Task: estimate the HSE06 hybrid DFT result for the (100) facet of Zn4PdPt (space group C2/m) (film 12.2 angstroms in thickness).
Answer: density of states within about 0.2 eV of the Fermi level 0.213 states/eV per atom

Q: What does r2SCAN meta-GGA give for HfVAu4 (space group P4/mmm)?
A: The density of states within about 0.2 eV of the Fermi level is 0.466 states/eV per atom, the spin polarisation near the Fermi level is 34.75 %, the shear modulus (Hill average) is 52.26 GPa, the Young's modulus (Hill average) is 140.8 GPa, the elastic constant C11 is 180.4 GPa and the elastic constant C12 is 152.3 GPa.

Q: What does r2SCAN-L give for Cu2RuHf3 (space group P4/mmm)?
A: The density of states within about 0.2 eV of the Fermi level is 0.956 states/eV per atom.

Q: What does HSE06 hybrid DFT give for NbTa2 (space group P-3m1)?
A: The density of states within about 0.2 eV of the Fermi level is 1.033 states/eV per atom and the mean Fermi velocity is 4.525 10⁵ m/s.

Q: What does HSE06 hybrid DFT give for the (001) facet of Mo8WTa2 (space group C2/m) (film 13.6 angstroms in thickness)?
A: The density of states within about 0.2 eV of the Fermi level is 0.593 states/eV per atom.

Task: estimate the r2SCAN+SOC result for AuTa8 (space group I4/mmm).
Answer: density of states within about 0.2 eV of the Fermi level 0.720 states/eV per atom

Task: estimate the N12-SX result for the (11-20) facet of BiAgBa (space group P-6m2) (film 12.2 angstroms in thickness).
Answer: density of states within about 0.2 eV of the Fermi level 0.070 states/eV per atom

Q: What does DFT (PBEsol) give for the (001) surface of TaRhSi (space group Pnma) (10.9 Å film)?
A: The density of states within about 0.2 eV of the Fermi level is 0.664 states/eV per atom.

Q: What does DFT (PBEsol) give for the (11-20) facet of AlAg6 (space group R-3) (film 3.8 angstroms in thickness) (remark: doubtful)?
A: The density of states within about 0.2 eV of the Fermi level is 0.312 states/eV per atom.

Q: What does r2SCAN meta-GGA give for the (100) facet of RhMgSr2O6 (space group I4/m) (film 11.0 angstroms in thickness) (remark: not the ground state)?
A: The density of states within about 0.2 eV of the Fermi level is 0.259 states/eV per atom, the spin polarisation near the Fermi level is -99.65 % and the largest spin moment on one atom is 1.126 μB.

Task: estimate the TASK result for the (100) facet of Ta3Si (space group I-4) (film 10.2 angstroms in thickness).
Answer: density of states within about 0.2 eV of the Fermi level 0.576 states/eV per atom

Q: What does MS1 give for a (100) film of La3PtTe2 (about 9 Å thick (on the ordered crystal's own axes))?
A: The density of states within about 0.2 eV of the Fermi level is 0.810 states/eV per atom.

Q: What does r2SCAN meta-GGA give for the (110) facet of Co2La6N (space group C2/m) (film 14.9 angstroms in thickness)?
A: The density of states within about 0.2 eV of the Fermi level is 0.911 states/eV per atom.

Q: What does r2SCAN meta-GGA give for the (10-11) facet of Fe7V6 (space group R-3m) (film 7.8 angstroms in thickness) (remark: doubtful)?
A: The density of states within about 0.2 eV of the Fermi level is 0.808 states/eV per atom, the spin polarisation near the Fermi level is -6.42 % and the largest spin moment on one atom is 3.217 μB.

Q: What does optB86b-vdW give for a (111)-oriented slab of MoW (thickness ≈ 7 Å, Nb substituted for the outermost W)?
A: The density of states within about 0.2 eV of the Fermi level is 0.837 states/eV per atom.

Q: What does DFT (PBEsol) give for InAuSc (space group P63/mmc)?
A: The density of states within about 0.2 eV of the Fermi level is 0.488 states/eV per atom.

Q: What does DFT (PBEsol) give for the (10-11) facet of Co3Rh2 (space group R-3m) (film 6.7 angstroms in thickness)?
A: The density of states within about 0.2 eV of the Fermi level is 1.524 states/eV per atom, the spin polarisation near the Fermi level is -30.80 % and the largest spin moment on one atom is 1.913 μB.

Q: What does HSE06 hybrid DFT give for the (100) facet of Mo4TaTi (space group Cmmm) (film 6.7 angstroms in thickness)?
A: The density of states within about 0.2 eV of the Fermi level is 0.821 states/eV per atom.

Task: estimate the HSE06 hybrid DFT result for the (001) surface of FeAlGe (space group P4/nmm) (16.4 Å film).
Answer: density of states within about 0.2 eV of the Fermi level 0.317 states/eV per atom

Q: What does HSE06 hybrid DFT give for a (10-10)-oriented slab of PtCo (ca. 9 Å thick)?
A: The density of states within about 0.2 eV of the Fermi level is 0.367 states/eV per atom, the spin polarisation near the Fermi level is -23.47 % and the largest spin moment on one atom is 2.262 μB.

Q: What does HSE06 hybrid DFT give for Ga4Rh5Fe (space group P4/mmm)?
A: The density of states within about 0.2 eV of the Fermi level is 0.260 states/eV per atom, the spin polarisation near the Fermi level is -17.63 % and the largest spin moment on one atom is 3.701 μB.

Task: estimate the r2SCAN+SOC result for the (101) facet of RhLaAsF (space group P4/nmm) (film 10.9 angstroms in thickness).
Answer: density of states within about 0.2 eV of the Fermi level 0.328 states/eV per atom

Task: estimate the HISS result for the (110) surface of W5Ag2 (space group C2/m) (8.7 Å film).
Answer: density of states within about 0.2 eV of the Fermi level 0.521 states/eV per atom

Q: What does HSE06 hybrid DFT give for Al2GaNi4Y (space group R-3m)?
A: The density of states within about 0.2 eV of the Fermi level is 0.291 states/eV per atom.

Q: What does HSE06 hybrid DFT give for TaW5Mo (space group Fmm2)?
A: The density of states within about 0.2 eV of the Fermi level is 0.316 states/eV per atom.

Q: What does optB86b-vdW give for Cr2V3 (space group I4/mmm)?
A: The density of states within about 0.2 eV of the Fermi level is 1.179 states/eV per atom.

Task: estimate the r2SCAN+D3(BJ) result for a two-dimensional crystal of Mo2TaS3Se3 (space group Cm) (1-layer).
Answer: density of states within about 0.2 eV of the Fermi level 0.331 states/eV per atom

Task: estimate the PBEsol+SOC result for the (10-10) surface of UHg2 (space group P6/mmm) (8.8 Å film).
Answer: density of states within about 0.2 eV of the Fermi level 1.992 states/eV per atom, largest spin moment on one atom 2.782 μB and largest orbital moment on one atom, in size 2.110 μB

Q: What does AM05 give for the (110) facet of Ni2Ti3 (space group P4/mmm) (film 8.4 angstroms in thickness)?
A: The density of states within about 0.2 eV of the Fermi level is 1.078 states/eV per atom.

Task: estimate the HISS result for the (100) surface of Sc2NiIn2Sn4 (space group Cmmm) (6.3 Å film).
Answer: density of states within about 0.2 eV of the Fermi level 0.485 states/eV per atom

Q: What does HSE06 hybrid DFT give for the (110) facet of Pt2BaSb2 (space group C2/m) (film 14.3 angstroms in thickness)?
A: The density of states within about 0.2 eV of the Fermi level is 0.370 states/eV per atom.

Task: estimate the DFT (PBEsol) result for the (001) surface of NbCo (space group Pnma) (5.0 Å film).
Answer: density of states within about 0.2 eV of the Fermi level 0.942 states/eV per atom